DFT results

S2 Se1 Sn3 Te1 (P-1) | r2SCAN meta-GGA (remark: doubtful: it includes the strain energy of another functional's geometry) | formation energy per atom: -0.34 eV per atom